{"compound": "La-Mn-Ni compound La2MnNi9", "space_group": "Cmmm", "method": "r2SCAN", "shortest Ni–Ni bond length [Å]": 2.44, "minimum Mn–Ni interatomic distance [Å]": 2.49, "minimum La–Ni interatomic distance [Å]": 2.84}
{"compound": "Ca-Pt-Au compound Ca2Pt3Au4", "space_group": "Fmmm", "method": "r2SCAN", "shortest Pt–Pt bond length [Å]": 2.67, "shortest Au–Au bond length [Å]": 2.70, "minimum Ca–Au interatomic distance [Å]": 3.12}
{"compound": "RbPu2Br7", "space_group": "Cmmm", "method": "r2SCAN+rVV10", "minimum Pu–Br interatomic distance [Å]": 2.84, "minimum Rb–Br interatomic distance [Å]": 3.86}
{"compound": "Ba3Ge2Bi2", "space_group": "Immm", "method": "r2SCAN+rVV10", "shortest Ge–Ge bond length [Å]": 2.56, "minimum Ge–Bi interatomic distance [Å]": 2.97, "minimum Ba–Ge interatomic distance [Å]": 3.38, "minimum Ba–Bi interatomic distance [Å]": 3.67}
{"compound": "barium europium ruthenium oxide Ba2EuRuO6", "space_group": "C2/m", "method": "r2SCAN", "minimum Ru–O interatomic distance [Å]": 1.95, "minimum Eu–O interatomic distance [Å]": 2.26, "minimum Ba–O interatomic distance [Å]": 2.86}
{"compound": "V-Co-Pt compound V4CoPt5", "space_group": "Pmmm", "method": "r2SCAN", "shortest Pt–Pt bond length [Å]": 2.66, "minimum V–Co interatomic distance [Å]": 2.66, "shortest V–V bond length [Å]": 2.70}
{"compound": "RaIn2Po4", "space_group": "I422", "method": "r2SCAN+rVV10", "minimum In–Po interatomic distance [Å]": 2.91, "minimum Ra–Po interatomic distance [Å]": 3.74}
{"compound": "SrGaSb", "space_group": "Pnma", "method": "r2SCAN+rVV10", "shortest Ga–Ga bond length [Å]": 2.67, "minimum Ga–Sb interatomic distance [Å]": 2.79, "minimum Sr–Sb interatomic distance [Å]": 3.27}
{"compound": "CaAgAs", "space_group": "Pnma", "method": "r2SCAN", "minimum Ag–As interatomic distance [Å]": 2.75, "minimum Ca–As interatomic distance [Å]": 2.99}
{"compound": "Rb2MgHgF6", "space_group": "Fm-3m", "method": "r2SCAN", "minimum Mg–F interatomic distance [Å]": 1.99, "minimum Hg–F interatomic distance [Å]": 2.29, "minimum Rb–F interatomic distance [Å]": 3.03}
{"compound": "niobium manganese silicide Nb2Mn4Si5", "space_group": "Ibam", "method": "r2SCAN", "minimum Mn–Si interatomic distance [Å]": 2.35, "minimum Nb–Si interatomic distance [Å]": 2.55}
{"compound": "NiAl12", "space_group": "Im-3", "method": "r2SCAN", "minimum Ni–Al interatomic distance [Å]": 2.68}
{"compound": "potassium rhenium sulfide K3ReS4", "space_group": "Cmc2_1", "method": "r2SCAN+rVV10", "minimum Re–S interatomic distance [Å]": 2.22, "minimum K–S interatomic distance [Å]": 3.10}
{"compound": "Zr-Ni-Au-Al compound Zr3Ni2AuAl3", "space_group": "P-62m", "method": "r2SCAN", "minimum Ni–Al interatomic distance [Å]": 2.51, "minimum Au–Al interatomic distance [Å]": 2.62, "minimum Zr–Ni interatomic distance [Å]": 2.80}
{"compound": "Zr-Pt-Zn compound ZrPtZn2", "space_group": "F-43m", "method": "r2SCAN", "minimum Pt–Zn interatomic distance [Å]": 2.76, "minimum Zr–Pt interatomic distance [Å]": 2.76, "minimum Zr–Zn interatomic distance [Å]": 2.76}
{"compound": "rubidium lanthanum neptunium selenide Rb4LaNp3Se8", "space_group": "R-3m", "method": "r2SCAN+rVV10", "minimum Np–Se interatomic distance [Å]": 2.97, "minimum La–Se interatomic distance [Å]": 3.01, "minimum Rb–Se interatomic distance [Å]": 3.41}
{"compound": "Rb2RuBr2F4", "space_group": "P-1", "method": "r2SCAN", "minimum Ru–F interatomic distance [Å]": 1.90, "minimum Ru–Br interatomic distance [Å]": 2.49, "minimum Rb–F interatomic distance [Å]": 2.85}
{"compound": "La-Sc-Zn compound La3ScZn4", "space_group": "P4/mmm", "method": "r2SCAN", "shortest Zn–Zn bond length [Å]": 2.82, "minimum Sc–Zn interatomic distance [Å]": 2.91, "minimum La–Zn interatomic distance [Å]": 3.21}
{"compound": "GeOsS", "space_group": "Pmn2_1", "method": "r2SCAN", "minimum Os–S interatomic distance [Å]": 2.33, "minimum Ge–Os interatomic distance [Å]": 2.38}
{"compound": "sodium strontium uranium oxide NaSr3UO6", "space_group": "R-3c", "method": "r2SCAN+U", "minimum U–O interatomic distance [Å]": 2.15, "minimum Sr–O interatomic distance [Å]": 2.47, "minimum Na–O interatomic distance [Å]": 2.48}
{"compound": "rubidium lanthanum bromide RbLa2Br7", "space_group": "Cmmm", "method": "r2SCAN+rVV10", "minimum La–Br interatomic distance [Å]": 2.92, "minimum Rb–Br interatomic distance [Å]": 3.93}
{"compound": "Sr2Ir4Sn3Bi", "space_group": "P-4m2", "method": "r2SCAN", "minimum Ir–Sn interatomic distance [Å]": 2.63, "minimum Ir–Bi interatomic distance [Å]": 2.70, "minimum Sr–Sn interatomic distance [Å]": 3.47}
{"compound": "Na2InAsTe4", "space_group": "P2/m", "method": "r2SCAN+rVV10", "minimum As–Te interatomic distance [Å]": 2.92, "minimum In–Te interatomic distance [Å]": 2.97, "minimum Na–Te interatomic distance [Å]": 3.18}
{"compound": "Ba2CuAsO", "space_group": "P2_1/m", "method": "r2SCAN+rVV10", "minimum Cu–O interatomic distance [Å]": 2.01, "minimum Cu–As interatomic distance [Å]": 2.43, "minimum Ba–O interatomic distance [Å]": 2.59}
{"compound": "Sr-Rh-Al compound Sr3Rh4Al12", "space_group": "P6_3/mmc", "method": "r2SCAN", "minimum Rh–Al interatomic distance [Å]": 2.42, "minimum Sr–Al interatomic distance [Å]": 3.00}
{"compound": "La-Cu-In compound La2Cu3In5", "space_group": "Ibam", "method": "r2SCAN", "minimum Cu–In interatomic distance [Å]": 2.55, "minimum La–In interatomic distance [Å]": 3.27}
{"compound": "titanium tin nitride Ti4Sn2N", "space_group": "I4/mmm", "method": "r2SCAN", "minimum Ti–N interatomic distance [Å]": 2.05, "minimum Ti–Sn interatomic distance [Å]": 2.86}
{"compound": "sodium yttrium cadmium fluoride NaYCdF6", "space_group": "P3", "method": "r2SCAN", "minimum Na–F interatomic distance [Å]": 2.26, "minimum Y–F interatomic distance [Å]": 2.29, "minimum Cd–F interatomic distance [Å]": 2.35}
{"compound": "rubidium silver palladium chloride Rb3Ag2PdCl9", "space_group": "P-3m1", "method": "r2SCAN+rVV10", "minimum Pd–Cl interatomic distance [Å]": 2.40, "minimum Ag–Cl interatomic distance [Å]": 2.54, "minimum Rb–Cl interatomic distance [Å]": 3.45}
{"compound": "jamesonite (Pb4FeSb6S14)", "method": "r2SCAN", "minimum Fe–S interatomic distance [Å]": 2.37, "minimum Sb–S interatomic distance [Å]": 2.45, "minimum Pb–S interatomic distance [Å]": 2.89}
{"compound": "Pd-Sn compound Pd7Sn", "space_group": "Fm-3m", "method": "r2SCAN", "shortest Pd–Pd bond length [Å]": 2.80, "minimum Pd–Sn interatomic distance [Å]": 2.80}
{"compound": "potassium tetrathioantimonate", "space_group": "I-43m", "method": "r2SCAN+rVV10", "minimum Sb–S interatomic distance [Å]": 2.36, "minimum K–S interatomic distance [Å]": 3.13}